Compound & Symmetry & Functional & Remark & Result \\
\hline
SrCaMgN₆C₆O₆ & R3, #146 & HISS & - & mh* (harmonic average over directions) 2.479 m0; GH 40.24 GPa; VRH-averaged elastic modulus E 102.2 GPa; maximum phonon frequency at Γ (simulation cell) 1660 cm^-1; mixing enthalpy with respect to R3̄ Ca₂MgN₆C₆O₆ and R3̄ Sr₂MgN₆C₆O₆ 2.079 meV/atom; polycrystalline Poisson's ratio ν (Hill average) 0.270 \\
HfZrTi₂Ni₄Ge₄ & Pm, #6 & vdW-DF3-opt2 & - & mh* (harmonic average over directions) 0.703 m0; mixing enthalpy with respect to R3m HfTiNi₂Ge₂ and R3m ZrTiNi₂Ge₂ 0.099 meV/atom \\
MnAlSn & I4mm, #107 & BEEF-vdW & doubtful & mh* (harmonic average over directions) 1.809 m0 \\
VRuBi & F4̄3m, #216 & r²SCAN+SOC & - & mh* (harmonic average over directions) 0.791 m0 \\
PbGe₂S₆ & Fdd2, #43 & PBEsol & - & mh* (harmonic average over directions) 1.019 m0 \\
BaCaW₂S₈ & I4̄, #82 & TASK & - & mh* (harmonic average over directions) 1.505 m0 \\
Y₂CuAgSe₄ & Cm, #8 & PBEsol & - & mh* (harmonic average over directions) 0.360 m0; GH 22.21 GPa; VRH-averaged elastic modulus E 58.21 GPa; maximum phonon frequency at Γ (simulation cell) 215.0 cm^-1; mixing enthalpy with respect to C2/m YCuSe₂ and C2/m YAgSe₂ 19.61 meV/atom; polycrystalline Poisson's ratio ν (Hill average) 0.310 \\
Ba₃SrZn₂S₆ & Cm, #8 & PBEsol & - & mh* (harmonic average over directions) 0.697 m0 \\
RbMgAgTe₂ & I4̄m2, #119 & TASK & doubtful & mh* (harmonic average over directions) 0.909 m0 \\
Sb₂S₂Se & R3̄m, #166 & rVV10 & doubtful: the gap is so narrow that the bands may be inverted & mh* (harmonic average over directions) 0.351 m0 \\
Al₃GaS₄Se₂ & Cm, #8 & r2SCAN & - & mh* (harmonic average over directions) 1.973 m0 \\
K2NbAsO6 & Fm-3m & r2SCAN & doubtful & mh* (harmonic average over directions) 1.365 m0 \\
CsLiI₂ & Immm, #71 & vdW-DF & doubtful & mh* (harmonic average over directions) 0.989 m0 \\
GaScInN3 & Imm2 & r²SCAN+rVV10 & - & mh* (harmonic average over directions) 0.479 m0 \\
Zn₃CdSSe₂Te & Pm, #6 & PBEsol & - & mh* (harmonic average over directions) 0.181 m0; GH 23.40 GPa; VRH-averaged elastic modulus E 61.88 GPa; maximum phonon frequency at Γ (simulation cell) 271.7 cm^-1; mixing enthalpy with respect to Amm2 Cd₄SSe₂Te and Amm2 Zn₄SSe₂Te 17.05 meV/atom; polycrystalline Poisson's ratio ν (Hill average) 0.323 \\
TaPtAl & F4̄3m, #216 & EV93 & - & mh* (harmonic average over directions) 0.252 m0 \\
BaYSe₂F & P4/mmm, #123 & GLLB-SC & - & mh* (harmonic average over directions) 0.526 m0 \\
ZnCdAl₄O₈ & C2/m, #12 & EV93 & doubtful & mh* (harmonic average over directions) 1.834 m0 \\
RbAsS2 & Cc & PBEsol & doubtful & mh* (harmonic average over directions) 2.046 m0 \\
ZrSn₃S₈ & R3̄m, #166 & PBEsol & - & mh* (harmonic average over directions) 0.849 m0; GH 24.38 GPa; VRH-averaged elastic modulus E 60.52 GPa; C11 77.58 GPa; C12 22.66 GPa \\
Na₂InSbI₅Br & P1, #1 & PBEsol & - & mh* (harmonic average over directions) 0.248 m0; GH 4.74 GPa; VRH-averaged elastic modulus E 12.86 GPa; maximum phonon frequency at Γ (simulation cell) 155.0 cm^-1; mixing enthalpy with respect to R3 Na₂InSbI₆ and R3 Na₂InSbBr₆ 3.931 meV/atom; polycrystalline Poisson's ratio ν (Hill average) 0.356 \\
MgZn4Se2Te3 & R3m & r²SCAN+SOC & - & mh* (harmonic average over directions) 0.252 m0 \\
In₂SSe₂ & I4₁md, #109 & PBEsol & - & mh* (harmonic average over directions) 0.426 m0; GH 7.82 GPa; VRH-averaged elastic modulus E 20.47 GPa; C11 43.80 GPa; C12 8.42 GPa \\
LaScO₃ & P2₁/m, #11 & r2SCAN & doubtful & mh* (harmonic average over directions) 2.236 m0 \\